monoclinic hafnium oxide, pair made of a substitutional titanium impurity at the hafnium site and nitrogen at an interstitial site, total magnetic moment 0 μB for q = -1 and 1 μB for q = -2, metastable configuration at q = -1
functional: r²SCAN
remark: one charge is never the lowest (negative U); the host also self-traps holes; such energies were too low in their lab check
vertical emission energy for radiative capture of a hole by the defect in charge state -2: 2.72 eV
vertical photoionisation energy for hole release from charge state -1: 4.40 eV

HfZrO4 in Pc, C on O's site, on the O site with 2 Hf + 2 Zr neighbours at a mean 2.19 Å, net spin 0 μB at charge +2 and 1 μB at charge +1, in a metastable form at charge +1
functional: HISS
remark: it has rearranged away from the named sites; one charge is never the lowest (negative U); such values missed their lab check
vertical transition energy for radiative electron capture, initial charge state +2: 0.31 eV
vertical photoionisation energy for electron release from charge state +1: 2.60 eV

monoclinic zirconia in P2<sub>1</sub>/c, substitutional palladium impurity at the zirconium site, total magnetic moment 2 μB for q = +2 and 1 μB for q = +1, metastable configuration at q = +1
functional: HISS
remark: the same atoms are lower as another defect; such values missed their lab check
vertical transition energy for radiative electron capture, initial charge state +2: 4.11 eV

diamond cubic Si in Fd-3m, Pt on Si's site next to interstitial F, net spin 0 μB at charge +1 and 1 μB at charge 0, in a metastable form at charge +1
functional: r²SCAN
remark: such energies were too low in their lab check
vertical transition energy for radiative electron capture, initial charge state +1: 0.28 eV
vertical photoionisation energy for electron release from charge state 0: 0.47 eV
vertical emission energy for radiative capture of a hole by the defect in charge state 0: 0.30 eV
vertical photoionisation energy for hole release from charge state +1: 0.49 eV

low quartz (silica), pair made of a substitutional carbon impurity at the oxygen site and a substitutional fluorine impurity at the oxygen site, total magnetic moment 0 μB for q = +1 and 1 μB for q = 0
functional: DD-r²SCAN
remark: such values missed their lab check
vertical transition energy for radiative electron capture, initial charge state +1: 6.28 eV
vertical photoionisation energy for electron release from charge state 0: 8.88 eV
vertical emission energy for radiative capture of a hole by the defect in charge state 0: 1.70 eV
vertical photoionisation energy for hole release from charge state +1: 4.30 eV

cubic diamond (carbon), pair made of a tin substitutional and a monovacancy, total magnetic moment 1 μB for q = -1 and 0 μB for q = -2
functional: HISS
remark: such values missed their lab check
vertical transition energy for radiative electron capture, initial charge state -1: 2.67 eV
vertical photoionisation energy for electron release from charge state -2: 2.75 eV
vertical emission energy for radiative capture of a hole by the defect in charge state -2: 3.27 eV
vertical photoionisation energy for hole release from charge state -1: 3.35 eV